Calculated properties

band alignment (HSE06, as a correction to r2SCAN+rVV10) predicts that a (0 0 1) slab of Sr$_{2}$MgTi$_{3}$O$_{9}$ (space group P4/mmm) (remark: a learned potential puts a cut that couldn't be used 0.33 J/m² lower; the crystal distorts in a learned potential) has a lower of the HSE06 electron and hole injection barriers from GaAs of -0.33 eV, an E$_{v}$(GaAs) − E$_{v}$ (HSE06, lowest-energy facet) of 2.27 eV and a HSE06 conduction band offset relative to GaAs for the most stable surface of -0.33 eV.

band alignment (HSE06, as a correction to r2SCAN+U+rVV10) predicts that a (1 0 0) slab of tetragonal Sr$_{2}$NiMoO$_{6}$ (remark: about 0.6 eV less on a face of like energy) has a lower of the HSE06 electron and hole injection barriers from GaAs of 0.33 eV.